Computed values

interstitial H in a non-crystalline In-Sn-Zn mixed oxide (In:Sn:Zn = 4:1:1 by moles of metal), average over sites by HSE06 hybrid DFT (remark: a learned potential made the glass; not checked against measurements; the RPA puts such levels lower in energy; some of its traps are shallow in r2SCAN, and may ionise in a larger cell) => transition level ε(+1/-1) measured down from the CBM -1.07 eV, (+1/-1) charge transition level below the conduction band minimum, after any downhill hop in each charge state -1.09 eV
an O vacancy in amorphous Ga-Zn oxide (Ga:Zn = 1:1), mean over sites by HSE06 hybrid DFT (remark: a learned potential made the glass; not checked against measurements; the RPA puts such levels lower in energy) => transition level ε(+2/0) measured down from the CBM 0.36 eV, (+2/0) charge transition level below the conduction band minimum, after any downhill hop in each charge state 0.18 eV
vacant O site in amorphous InGaZnO4 (270 K/ps quench), 5 sites averaged, 2 In and 1 Ga around the O site by HSE06 hybrid DFT (remark: a learned potential made the glass; not checked against measurements; the RPA puts such levels lower in energy; some of its traps are shallow in r2SCAN, and may ionise in a larger cell) => transition level ε(+2/0) measured down from the CBM 0.09 eV
interstitial O in amorphous In-Ga-Zn oxide (In:Ga:Zn = 1:4:1), at a site where it rests at charge 0 as a peroxide ion, with O bonded to Ga at 1.92 Å, Ga at 1.95 Å, and O bonded to Ga at 2.03 Å, Zn at 2.06 Å by HISS (remark: a learned potential made the glass; not checked against measurements, and a related check on crystals missed; a single hole may be bound too weakly; one site in one model; includes a lasting rearrangement of the glass) => transition level ε(0/-1) measured down from the CBM 1.25 eV, transition level ε(-1/-2) measured down from the CBM 2.05 eV, transition level ε(-1/-2) measured from the VBM 1.95 eV
Zr-for-B substitution in a suspended h-BN monolayer by r2SCAN+rVV10 (remark: the conduction band edge is a weakly bound state; such values missed their lab check) => transition level ε(+1/0) measured down from the CBM 3.65 eV